DFT results

cubic Nd₃Co₄Sn₁₃ [Pm3̄n]; r2SCAN meta-GGA; B0 88 GPa
tetragonal LaRhAuSi₂ [I4̄m2]; r2SCAN meta-GGA; B0 130 GPa
rhombohedral Ba₃YRhO₆ [R3̄c]; r2SCAN meta-GGA; B0 109 GPa
monoclinic CuPtSe₄ [P2/m]; r2SCAN meta-GGA; B0 37 GPa
tetragonal Sc₂Ag₃ [I4/mmm]; r2SCAN meta-GGA; B0 94 GPa
tetragonal CrNi₃Pt₄ [I4/mmm]; r2SCAN meta-GGA; B0 214 GPa
orthorhombic Ag₂ZnGa [Imm2]; r2SCAN meta-GGA; B0 96 GPa
orthorhombic BaInP [Pnma]; r2SCAN+rVV10; B0 45 GPa
tetragonal La₂PdGa₁₀ [I4/mmm]; r2SCAN meta-GGA; B0 81 GPa
NaV(HPO4)2 [C2/c]; r2SCAN+U; B0 66 GPa
rhombohedral ZnAl₄As₄Se [R3m]; r2SCAN meta-GGA; B0 73 GPa
tetragonal YZrMn₄Ge₄ [P4/mmm]; r2SCAN meta-GGA; B0 92 GPa
trigonal Ba₃CaRu₂O₉ [P3̄m1]; r2SCAN meta-GGA; B0 133 GPa
Dy2Ir3Ge5 [Ibam]; r2SCAN meta-GGA; B0 155 GPa
hexagonal CaLaAl [P6₃/mmc]; r2SCAN meta-GGA; B0 40 GPa
Hf2Ta2C3 [C2/m]; r2SCAN meta-GGA; B0 237 GPa
rhombohedral K₇CaLu₂B₁₅O₃₀ [R32]; r2SCAN meta-GGA; B0 46 GPa
orthorhombic WPt₂Si₃ [Pmc2₁]; r2SCAN meta-GGA; B0 216 GPa
La2TiPt4Si3 [P-4m2]; r2SCAN meta-GGA; B0 150 GPa
KW3Cl9 [P-31m]; r2SCAN+U; B0 14 GPa
ErCr6Ge6 [Amm2]; r2SCAN meta-GGA; B0 87 GPa
monoclinic CuScTe₂ [P2/m]; r2SCAN+rVV10; B0 53 GPa
C15 CaPd₂; r2SCAN meta-GGA; B0 105 GPa
monoclinic Ba₅YSe₆ [C2/m]; r2SCAN+rVV10; B0 46 GPa